Calculated properties

According to PET-OMat-S (machine-learned potential), monoclinic Mg$_{2}$Hg$_{2}$Pb$_{3}$GeAs$_{8}$ (No. 5) has a transverse speed of sound in a polycrystal of 1.717 km/s and an elastic Debye temperature of 185.0 K. According to MS-B86bl, Cl substituting for O (next to 1 Bi and 2 Ga) in GaBiO4 (Cmmm) (1 in 16) (remark: doubtful: it includes the strain energy of another functional's geometry) has a substitution energy of 1.1 eV.